Computed values

crystal  system  method  remark  result
CH3N(CH)CH2CH(CH3)O* → CH3N(C)CH2CH(CH3)O* + H* on Ni(111)  -  harmonic transition-state theory on RPBE//rev-vdW-DF2  -  log10 of the forward rate constant in s⁻¹ (200 °C) 12.3; log10 of the forward rate constant in s⁻¹ (300 °C) 12.4; log10 of the forward rate constant in s⁻¹ (400 °C) 12.5; log10 of the backward rate constant in s⁻¹ (300 °C, per site at unit coverages) 5.7
gas-phase reaction HfCpCl3 + Si(NH2)(OSiH3)3 → Hf(NH2)CpCl2 + SiCl(OSiH3)3  second reactant: a molecular model of an amino group on oxide; surface modeled: silicon oxynitride  ωB97M-V//ωB97X-D3(BJ)  not checked against measurements; the saddle lies below the separated products; another of the model's groups binds in the highest saddle, which may lie too low  activation enthalpy at 298 K (from separated reactants, singlet path) 16.7 kJ/mol
reaction Al(CH3)* → Al* + CH3* on Al/Sc-terminated Al3Sc(111) precovered with 13.8 Al per nm²  1.16 nm² cell  rev-vdW-DF2  this method missed its lab check on clean surfaces' barriers  activation barrier from the adsorbed reactant 0.87 eV; reverse activation barrier from the separately adsorbed products 0.47 eV; energy of the transition state less that on the clean surface, both relative to the gas -0.09 eV
a free-standing (001) film of 6 cation layers cut from polar orthorhombic (Pca21) ZrO2  polar axis c, in-plane lattice relaxed, with areas as cut, bare, faces named by its polarization as cut  PBEsol in Quantum ESPRESSO on r2SCAN+rVV10 geometries  not checked against measurements; the film left that phase as it relaxed, and what it became depends on the search  excess energy per surface area (mean of both faces, relative to the crystal) 0.881 J/m²
AlN(10-10), with one F on each top Al and one H on each top N, after adsorbing 4.3 HF per nm²  removal of one surface atom as NH3(g), 0.93 nm² cell  r2SCAN+rVV10  not checked against measurements; a rebuilt layer, which a real surface needn't reach; an upper bound  removal energy (at the easiest site found, with any ligands taken from the surface) 1.74 eV
otherwise H-covered Si(001)-2×1  reaction SiH3CH3(g) → SiH2CH3* + H* (dissociative adsorption) at the two atoms of one dimer (bare Ge and bare Ge), 2.36 nm² cell  transition-state theory on rev-vdW-DF2//r2SCAN+rVV10  r2SCAN+rVV10 missed its lab check on barriers  log10 of the rate constant of crossing the barrier in s⁻¹ (from the adsorbed state, 800 °C) 9.2; log10 of the rate constant of crossing the barrier in s⁻¹ (from the adsorbed state, 1000 °C) 9.7
CCHC adsorbed on Rh(111)  -  optB88-vdW//rev-vdW-DF2  the same calculation in rev-vdW-DF2 missed its lab check  formation energy (against CH4(g) and H2(g)) 4.00 eV
amorphous ternary oxide containing indium and zinc in a mole ratio of 1 to 5  O atom (bonded to 1 In and 3 Zn; 3.50 Å from the defect) at an O vacancy holding one H (charge -1; as H on metal; the missing O was bonded to 3 In; nearest metals In at 2.1 Å, In at 2.1 Å, In at 2.3 Å, In at 3.5 Å and Zn at 3.5 Å)  HSE06 on r2SCAN geometries  such values missed their lab check; a learned potential made the glass; it may ionize in a larger cell; metals trap two of the electrons, and in HSE06 such forms are almost never as stable as charge +1  quadrupole coupling C_Q of ¹⁷O 2.84 MHz